Calculated properties

ZnAu2Pt (P4mm), on the lattice of NiAu2Zn; DFT-PBEsol; DOS within ~0.2 eV of EF: 0.252 states/eV per atom; Drude ħω_p (rms average over x, y and z): 7.188 eV; basal-plane Drude plasma energy ħω_p: 6.778 eV; free-carrier plasma energy in the c direction: 7.946 eV; orientation-averaged ρλ product: 10.72 10⁻¹⁶ Ω m²; in-plane ρλ product: 11.56 10⁻¹⁶ Ω m²
SnTaSi2CGe3 (Cm); mBEEF; DOS within ~0.2 eV of EF: 0.302 states/eV per atom
Hf3Te2 (I4/mmm), +4.5% uniaxial strain along [100], other dimensions held; rev-vdW-DF2; DOS within ~0.2 eV of EF: 0.593 states/eV per atom; strain energy Es: 21.29 meV/atom; longitudinal stress in uniaxial tension (+) or compression (−): 5.721 GPa
Zn2RhV5 (P-4m2); r2SCAN+SOC; DOS within ~0.2 eV of EF: 1.120 states/eV per atom
CuNiAs2 (P-3m1); GAM; DOS within ~0.2 eV of EF: 0.344 states/eV per atom; avg. Fermi velocity vF: 6.850 10⁵ m/s
Mo2Si3C5 (R3m), -1.5% uniaxial strain along [0001], other dimensions held; r2SCAN+D3(BJ)+SOC; DOS within ~0.2 eV of EF: 0.301 states/eV per atom
Tl3Pd2 (P-3m1), -0.8% biaxial strain in the (10-10) plane; DFT-r2SCAN; DOS within ~0.2 eV of EF: 0.283 states/eV per atom; strain energy Es: 0.876 meV/atom; avg. in-plane stress (+ = tension): -0.827 GPa
Ti3MoN2 (Imm2); DFT-r2SCAN (remark: doubtful: the average over energy may be far from the value at the Fermi level itself, and can even change the other way); DOS within ~0.2 eV of EF: 0.665 states/eV per atom
B1 zinc telluride; DFT-r2SCAN; DOS within ~0.2 eV of EF: 0.471 states/eV per atom; avg. Fermi velocity vF: 6.006 10⁵ m/s
Ag3AuLa2 (Pmm2); vdW-DF-cx; DOS within ~0.2 eV of EF: 0.864 states/eV per atom
Sn7C (Pm), +5.4% shear strain between [001] and [010]; DFT-HSE06; DOS within ~0.2 eV of EF: 0.138 states/eV per atom; strain energy Es: 7.309 meV/atom; shear stress τ: 1.477 GPa
InZnLaSr (F-43m); DFT-HSE06; DOS within ~0.2 eV of EF: 0.440 states/eV per atom; avg. Fermi velocity vF: 4.670 10⁵ m/s
YCoAl2 (Cmcm), +0.5% uniaxial strain along [100]; r2SCAN+SOC; DOS within ~0.2 eV of EF: 0.722 states/eV per atom; strain energy Es: 0.197 meV/atom; longitudinal stress in uniaxial tension (+) or compression (−): 0.618 GPa
epsilon-Fe2N-type divanadium carbide; optPBE-vdW; DOS within ~0.2 eV of EF: 0.562 states/eV per atom
orthorhombic osmium diboride (Pmmn), +2% biaxial strain in the (001) plane; HSEsol; DOS within ~0.2 eV of EF: 0.134 states/eV per atom; strain energy Es: 16.00 meV/atom; avg. in-plane stress (+ = tension): 13.70 GPa
In2AuPd (P-3m1), +1.5% biaxial strain in the (0001) plane; DFT (LDA); DOS within ~0.2 eV of EF: 0.415 states/eV per atom; avg. Fermi velocity vF: 9.284 10⁵ m/s; strain energy Es: 4.522 meV/atom; avg. in-plane stress (+ = tension): 2.449 GPa
Sc4PSe3 (Pm-3m), -2% biaxial strain in the (111) plane; TM (remark: doubtful); DOS within ~0.2 eV of EF: 0.446 states/eV per atom
ZrMg2N2 (P-3m1), -3% uniaxial strain along [0001]; LDA (VWN); DOS within ~0.2 eV of EF: 0.244 states/eV per atom
Ni2Ca3O5 (Immm); DFT-PBEsol; DOS within ~0.2 eV of EF: 0.414 states/eV per atom; degree of spin polarisation around EF: -49.04 %; highest spin magnetic moment among all atomic sites: 0.259 μB
infinite-layer CuCaO2, +1% biaxial strain in the (100) plane; SOGGA; DOS within ~0.2 eV of EF: 0.176 states/eV per atom; avg. Fermi velocity vF: 6.677 10⁵ m/s; strain energy Es: 1.431 meV/atom; avg. in-plane stress (+ = tension): 2.291 GPa
Ga2AuCu3Ca4 (Cm), +1% biaxial strain in the (001) plane; rev-vdW-DF2; DOS within ~0.2 eV of EF: 0.528 states/eV per atom
Sn2Mn2Ca (I4/mmm); DFT (LDA); DOS within ~0.2 eV of EF: 0.679 states/eV per atom; highest spin magnetic moment among all atomic sites: 3.018 μB
Sn2Au2LaBa (P-3m1), +1% uniaxial strain along [0001]; DFT (LDA); DOS within ~0.2 eV of EF: 0.648 states/eV per atom
ScLa3O (Pm-3m); mBEEF; DOS within ~0.2 eV of EF: 0.890 states/eV per atom
AuCo2MnN (P4/mmm); r2SCAN+rVV10; DOS within ~0.2 eV of EF: 0.482 states/eV per atom; degree of spin polarisation around EF: -55.18 %; highest spin magnetic moment among all atomic sites: 3.350 μB
ZnNiRhCa2 (Imm2); r2SCAN+rVV10; DOS within ~0.2 eV of EF: 0.420 states/eV per atom
Al3GaN3As (Amm2); DFT-r2SCAN; DOS within ~0.2 eV of EF: 0.070 states/eV per atom
Pb2Co (I4/mcm); DFT-HSE06; DOS within ~0.2 eV of EF: 0.408 states/eV per atom; second-order elastic constant C11: 158.2 GPa; second-order elastic constant C12: 49.94 GPa; second-order elastic constant C13: 46.37 GPa; second-order elastic constant C33: 150.3 GPa; second-order elastic constant C44: -3.52 GPa
Pt8Ag (I4/mmm); DFT (LDA); DOS within ~0.2 eV of EF: 1.471 states/eV per atom
TaHf (Fd-3m); DFT-HSE06; DOS within ~0.2 eV of EF: 1.277 states/eV per atom; avg. Fermi velocity vF: 4.142 10⁵ m/s
In2AuBaGe (I4mm); rev-vdW-DF2; DOS within ~0.2 eV of EF: 0.345 states/eV per atom
Cu4Cd (I4/m); DFT-HSE06; DOS within ~0.2 eV of EF: 0.230 states/eV per atom